Simulation summary

| Compound | Space group | Case | Functional | Remark | Result |
|---|---|---|---|---|---|
| EuNiSi2 | Cmcm | - | PBEsol | not the ground state | calculated band gap 0.00 eV |
| Ti4NbMoSi2 | Pm, No. 6 | - | r2SCAN | - | density of states within about 0.4 eV of the Fermi energy 1.161 states/eV per atom; ΔH_mix relative to Nb5MoSi2 (P-4m2) and Ti5MoSi2 (P-4m2) -4.534 meV/atom |
| Nb4VRu | Cmmm | - | r2SCAN | - | formation energy per atom -0.15 eV atom⁻¹ |
| AgZn2GaS2Se2 | Cm, No. 8 | - | B1WC | - | calculated band gap 1.36 eV |
| MgC2 | P42/mnm | (100) surface, 3.9 Å film | LDA | doubtful: it includes the strain energy of another functional's geometry | surface energy per unit area 1.30 J/m2 |
| (110)-oriented vanadium monosulfide surface | Pnma, No. 62 | 6.9 Å thick layer | vdW-DF-cx | - | work function 3.98 eV |
| MgNi2O4 | Cmcm, No. 63 | germanium at the nickel position (GeNi), 1-in-12 replacement | HSEsol | - | net spin magnetic moment per cell 12 Bohr magnetons; largest local spin magnetic moment μ_spin 1.623 Bohr magnetons |
| Zr4NbZn5 | P4/mmm | - | PBEsol | - | density of states within about 0.4 eV of the Fermi energy 0.644 states/eV per atom |